Simulation summary

In₄RuSr (space group Cmcm); r²SCAN; density of states at the Fermi level: 0.68 per eV per atom
VCaSb₃ (space group Pbcm); r²SCAN+rVV10; density of states at the Fermi level: 0.21 per eV per atom
PtLa₂ (space group Cmc2₁); r²SCAN; density of states at the Fermi level: 1.11 per eV per atom
Sc₆SiTe₂ (space group Pnma); r²SCAN; density of states at the Fermi level: 0.58 per eV per atom
RuIr3O8 (space group Immm); r²SCAN; density of states at the Fermi level: 0.42 per eV per atom
Ga₃Nb₃Ti₇Sb₃ (space group P6̄2m); r²SCAN; density of states at the Fermi level: 0.61 per eV per atom
Cu₅Ca₄P₆ (space group Cmcm); r²SCAN; density of states at the Fermi level: 0.39 per eV per atom
Ca2MgZn3Al4 (space group P-4m2); r²SCAN; density of states at the Fermi level: 0.37 per eV per atom
Al₂DySi₂ (space group P3̄m1); r²SCAN; density of states at the Fermi level: 0.30 per eV per atom
Au6GaGe (space group P-1); r²SCAN; density of states at the Fermi level: 0.32 per eV per atom
Ti₆N (space group P3̄1m); r²SCAN; density of states at the Fermi level: 0.75 per eV per atom
Ir₃NbTa₂ (space group Imma); r²SCAN; density of states at the Fermi level: 0.67 per eV per atom
PdNb₂ (space group P4/nmm); r²SCAN; density of states at the Fermi level: 0.76 per eV per atom
Au₃Ho (space group Pmmn); r²SCAN; density of states at the Fermi level: 0.32 per eV per atom
Sn₃V₁₂P (space group Pmmm); r²SCAN; density of states at the Fermi level: 0.77 per eV per atom
Pd₄Y₃P₄ (space group Immm); r²SCAN; density of states at the Fermi level: 0.39 per eV per atom